| formula | space group | system | expt. | theory | remark | static dielectric constant |
|---|---|---|---|---|---|---|
| SrPbZr2O6 | Pmm2 | - | - | DFT (LDA) | - | 60 |
| tetragonal zirconia | - | (110) in-plane biaxial strain of +2%, no out-of-plane cell relaxation | unstrained ZrO2 (tetragonal, P42/nmc): static permittivity = 26 (ceramic, 298 K, at 100 kHz) | DFT-PBEsol | - | 111 |
| tetragonal zirconium oxysulfide | - | (001) in-plane biaxial strain of -1.5% | - | DFT-PBE | doubtful | 22 |